* gallium telluride (R3m): r2SCAN+rVV10 average QTAIM charge of Ga 0.49 e, average QTAIM charge of Te -0.49 e
* Sr$_{4}$RhCuZn$_{2}$ (P-6m2): r2SCAN+rVV10 average QTAIM charge of Sr 0.96 e, average QTAIM charge of Rh -1.55 e, average QTAIM charge of Cu -1.01 e, average QTAIM charge of Zn -0.65 e
* CrMnCo$_{2}$ (P4/mmm): DFT-r2SCAN average QTAIM charge of Cr 0.53 e, average QTAIM charge of Mn 0.26 e, average QTAIM charge of Co -0.40 e
* C8H8Cl2Pt (P21/c): r2SCAN+rVV10 average QTAIM charge of Pt 0.64 e, average QTAIM charge of C -0.06 e, average QTAIM charge of H 0.10 e, average QTAIM charge of Cl -0.51 e